According to r2SCAN meta-GGA, an O atom (bonded to 1 Ga and 2 Zn; 3.52 Å from the defect) at interstitial H (charge +1; as a hydroxyl; nearest metals Zn at 2.5 Å, Zn at 2.7 Å, Zn at 2.8 Å, Ga at 2.8 Å and Ga at 3.1 Å) in amorphous Ga-Zn-O with Ga:Zn = 1:2 (remark: such values missed their lab check; a learned potential made the glass; includes a lasting rearrangement of the glass) has a quadrupole coupling C_Q of ¹⁷O of 4.65 MHz and a field-gradient asymmetry η of 0.62.
According to HSE06 hybrid DFT, Pt(i) in beta-Si3N4 (space group P63/m) (charge +1, spin 1/2, about Ci symmetry, nucleus: Si with 4 N at 1.71 to 1.77 Å, 2.84 Å from the atom with the most spin, mean of 2 alike) (remark: the isotropic part lacks core polarization) has a principal ²⁹Si hyperfine value (smallest in size) of -0.58 MHz, a principal ²⁹Si hyperfine value (middle in size) of -0.62 MHz and a principal ²⁹Si hyperfine value (largest in size) of -2.28 MHz.
At the HISS level, Os(Zr) in monoclinic ZrO2 (space group P21/c) (net spin 2 μB at charge 0 and 1 μB at charge -1) (remark: the host also self-traps holes; such values missed their lab check) shows an emission width at 0 K (hole capture at charge -1) of 0.54 eV.
At the DFT (PBEsol) level, MgO:Be (rock salt, 2 Be_Mg in 16 f.u.) (one quasi-random cell, (111) film clamped to the lattice of TiN, space group P1) (remark: not checked against measurements) shows a strain energy relative to the stress-free cell of 0.4 meV per formula unit, a mean in-plane stress (positive if tensile) of 1.1 GPa and an imposed biaxial strain (positive if tensile) of 0.34 %.
According to ωB97X-D3(BJ), gaseous TiCp(OH)3 (name: (cyclopentadienyl)trihydroxotitanium) has a zero-point energy of 3.398 eV.
According to PBE0-D3(BJ)//ωB97X-D3(BJ), the gas-phase dissociative electron attachment e⁻ + Hf(OMe)4(PH3) → Hf(OMe)3(PH3)⁻ (as loosely held pieces) + OCH3 (remark: not checked against measurements) has a thermochemical threshold energy at 0 K of 4.52 eV.
According to PBE0-D3(BJ)/SMD//B3LYP-D4, the aqueous cleavage of the Si-O bond of Si(CH(CH3)2)(OH)2-OSiH3 (a cluster model of a low-k film or a silane's monolayer) by acid hydrolysis with H3O⁺ (3 further explicit waters, etchant at 1 mol/L, associative path) (remark: this method missed its lab check; the change with temperature is unreliable; probably too high, as the hydronium must stay beside the bond) has a log10 of the Eyring rate per bond in s⁻¹ (80 °C, 1 mol/L of etchant) of -3.1 and a log10 of the Eyring rate per bond in s⁻¹ (160 °C, 1 mol/L of etchant) of -2.0.
At the PBE0-D3(BJ)//ωB97X-D3(BJ) level, the gas-phase dissociative ionization e⁻ + IrCp(CO)(SMe2) → IrCp(SMe2)⁺ + CO + 2 e⁻ (remark: not checked against measurements) shows a thermochemical threshold energy at 0 K of 8.93 eV.